Simulation summary

| formula | symmetry | functional | result |
|---|---|---|---|
| Ba₂CoReO₆ | No. 225 | r2SCAN+U | magnitude of the Co quadrupole coupling constant 89.6 MHz; Co NQR frequency ν_NQR (highest line) 19.2 MHz; Vzz(O) 4.37 ×10²¹ V/m²; oxygen electric field gradient (EFG) asymmetry parameter 0.40; magnitude of the O quadrupole coupling constant 2.71 MHz; O NQR frequency ν_NQR (highest line) 0.789 MHz |
| LaInAs | P4/nmm | r2SCAN+rVV10 | magnitude of the In quadrupole coupling constant 125 MHz; In NQR frequency ν_NQR (highest line) 20.8 MHz; Vzz(As) 12.2 ×10²¹ V/m²; arsenic electric field gradient (EFG) asymmetry parameter 0.00; magnitude of the As quadrupole coupling constant 91.8 MHz; As NQR frequency ν_NQR (highest line) 45.9 MHz |
| CaNi₂Sn | No. 194 | r2SCAN meta-GGA | magnitude of the Ni quadrupole coupling constant 11.5 MHz; Ni NQR frequency ν_NQR (highest line) 5.75 MHz; Vzz(Sn) 23.3 ×10²¹ V/m²; tin electric field gradient (EFG) asymmetry parameter 0.00 |
| LiBiZnO₄ | No. 74 | r2SCAN meta-GGA | magnitude of the Bi quadrupole coupling constant 388 MHz; Bi NQR frequency ν_NQR (highest line) 62.2 MHz; Vzz(Zn) 3.90 ×10²¹ V/m²; zinc electric field gradient (EFG) asymmetry parameter 0.16; magnitude of the Zn quadrupole coupling constant 11.5 MHz; Zn NQR frequency ν_NQR (highest line) 3.43 MHz |
| CaFeZrNbO7 | C2/c | r2SCAN+U | magnitude of the Zr quadrupole coupling constant 28.1 MHz; Zr NQR frequency ν_NQR (highest line) 8.40 MHz; Vzz(Nb) 5.46 ×10²¹ V/m²; niobium electric field gradient (EFG) asymmetry parameter 0.74; magnitude of the Nb quadrupole coupling constant 42.3 MHz; Nb NQR frequency ν_NQR (highest line) 6.72 MHz |
| TiV₂P | No. 63 | r2SCAN meta-GGA | magnitude of the V quadrupole coupling constant 3.41 MHz; V NQR frequency ν_NQR (highest line) 0.684 MHz; Vzz(P) 1.12 ×10²¹ V/m²; phosphorus electric field gradient (EFG) asymmetry parameter 0.42 |
| NiCu₂ | No. 63 | r2SCAN meta-GGA | magnitude of the Cu quadrupole coupling constant 1.08 MHz; Cu NQR frequency ν_NQR (highest line) 0.575 MHz |
| Na2LaInCl6 | R3 | r2SCAN+rVV10 | magnitude of the In quadrupole coupling constant 47.5 MHz; In NQR frequency ν_NQR (highest line) 7.91 MHz |